Calculated properties

When monoclinic Ba4Sn2Bi5 (P2/m, #10) is calculated with r2SCAN+rVV10, the electrons per atom (filled shells, Ba 5p) is 6.0, the band centre from the Fermi level (filled shells, Ba 5p) is -13.88 eV, the electrons per atom (filled shells, Sn 5s) is 1.6, the band centre from the Fermi level (filled shells, Sn 5s) is -7.12 eV, the electrons per atom (filled shells, Sn 5p) is 3.2 and the band centre from the Fermi level (filled shells, Sn 5p) is -2.17 eV.

We ran r2SCAN+U on K2Cu3As4O12 (C2/m) and found that its electrons per atom (filled shells, As 4p) is 1.5, its band centre from the valence band top (filled shells, As 4p) is -4.35 eV, its electrons per atom (filled shells, O 2p) is 5.0 and its band centre from the valence band top (filled shells, O 2p) is -2.99 eV.

When hexagonal TiCr2AlC2 (P63/mmc, #194) is calculated with r²SCAN, the electrons per atom (filled shells, Ti 3d) is 2.8, the electrons per atom (filled shells, Cr 3d) is 5.0, the band centre from the Fermi level (filled shells, Cr 3d) is -2.48 eV, the electrons per atom (filled shells, Al 3p) is 2.2, the band centre from the Fermi level (filled shells, Al 3p) is -3.46 eV and the electrons per atom (filled shells, C 2p) is 3.3.

We ran r²SCAN on tetragonal Pt12AgSb3 (P4/mmm, #123) and found that its electrons per atom (filled shells, Pt 5d) is 9.1, its band centre from the Fermi level (filled shells, Pt 5d) is -3.45 eV, its electrons per atom (filled shells, Ag 4d) is 9.8, its band centre from the Fermi level (filled shells, Ag 4d) is -4.37 eV, its electrons per atom (filled shells, Sb 5s) is 1.7 and its band centre from the Fermi level (filled shells, Sb 5s) is -10.46 eV.